DFT results

stetindite (cerium(IV) silicate) was studied in r2SCAN, where its shear modulus equals 62 GPa and its Young's modulus equals 166 GPa.
Ru2TiAl (P4/mmm) was studied in r2SCAN, where its shear modulus equals 107 GPa and its Young's modulus equals 278 GPa.
Sc3ZrC2NHF (R3m) was studied in r2SCAN, where its shear modulus equals 107 GPa and its Young's modulus equals 260 GPa.
Within LDA, Y16AlSi11 (P-4) is found to have a shear modulus of 45 GPa and a Young's modulus of 113 GPa.
Mn5Rh4Au4Sn (Cmmm) was studied in r2SCAN, where its shear modulus equals 58 GPa and its Young's modulus equals 156 GPa.
Al12Ge (R-3) was studied in r2SCAN, where its shear modulus equals 36 GPa and its Young's modulus equals 94 GPa.
Hf2TiO6 (P2_1/c) was studied in r2SCAN, where its shear modulus equals 82 GPa and its Young's modulus equals 216 GPa.
Within r2SCAN, Zr3Ir3SiP2 (P-62m) is found to have a shear modulus of 100 GPa and a Young's modulus of 263 GPa.
Li2WSiN4 (I-42m) was studied in r2SCAN+rVV10, where its shear modulus equals 72 GPa and its Young's modulus equals 181 GPa.
Sr2Bi3FeO12 (P-31m) was studied in r2SCAN, where its shear modulus equals 38 GPa and its Young's modulus equals 99 GPa.
YAgTe2 (P-3m1) was studied in r2SCAN+rVV10, where its shear modulus equals 15 GPa and its Young's modulus equals 39 GPa.
Within r2SCAN, Ba2Sr2NiCu4Ga (P2_1/m) is found to have a shear modulus of 12 GPa and a Young's modulus of 30 GPa.
Within r2SCAN, Ni3InSnS2 (R-3m) is found to have a shear modulus of 38 GPa and a Young's modulus of 98 GPa.
Within r2SCAN, Ga16BiAs15 (I-43m) is found to have a shear modulus of 46 GPa and a Young's modulus of 112 GPa.
Within r2SCAN+rVV10, NiAl2S4 (P-3m1) is found to have a shear modulus of 26 GPa and a Young's modulus of 65 GPa.
Within r2SCAN, La4AlN3 (I4mm) is found to have a shear modulus of 50 GPa and a Young's modulus of 127 GPa.
alpha-NaFeO2-type SrHfN2 was studied in r2SCAN, where its shear modulus equals 123 GPa and its Young's modulus equals 297 GPa.
SnSiO3 (P2/c) was studied in r2SCAN, where its shear modulus equals 58 GPa and its Young's modulus equals 141 GPa.
LaMn2Ni3 (Cmmm) was studied in r2SCAN, where its shear modulus equals 49 GPa and its Young's modulus equals 128 GPa.
Ca5LaNi9 (P31m) was studied in r2SCAN+rVV10, where its shear modulus equals 22 GPa and its Young's modulus equals 56 GPa.
Within r2SCAN+rVV10, Cd3AsI3 (Cmc2_1) is found to have a shear modulus of 8 GPa and a Young's modulus of 22 GPa.
Within r2SCAN, La4ON (P4/nmm) is found to have a shear modulus of 38 GPa and a Young's modulus of 92 GPa.
Within r2SCAN, Gd9BiO15 (P-1) is found to have a shear modulus of 24 GPa and a Young's modulus of 65 GPa.
ordered Rb0.25K0.75Cu3Se2 (P-3m1) was studied in r2SCAN, where its shear modulus equals 11 GPa and its Young's modulus equals 29 GPa.
Within r2SCAN, Sc3Ti4MoN8 (R-3m) is found to have a shear modulus of 182 GPa and a Young's modulus of 444 GPa.
Within r2SCAN+U, rosiaite-type NiSb2O6 (P-31m) is found to have a shear modulus of 72 GPa and a Young's modulus of 187 GPa.
Ba2PaAs3 (C2/m) was studied in r2SCAN+rVV10, where its shear modulus equals 31 GPa and its Young's modulus equals 78 GPa.
Within r2SCAN+U+rVV10, Co5O8 (P-3m1) is found to have a shear modulus of 59 GPa and a Young's modulus of 153 GPa.
Within r2SCAN+rVV10, Rb2LiNbTe4 (Fddd) is found to have a shear modulus of 7 GPa and a Young's modulus of 18 GPa.
Within r2SCAN, ordered inverse spinel Mg2MnO4 is found to have a shear modulus of 80 GPa and a Young's modulus of 207 GPa.
Within r2SCAN+U, TiGeVO6 (P4_2nm) is found to have a shear modulus of 129 GPa and a Young's modulus of 327 GPa.
AgHg2AlTe4 (I-42m) was studied in r2SCAN, where its shear modulus equals 15 GPa and its Young's modulus equals 41 GPa.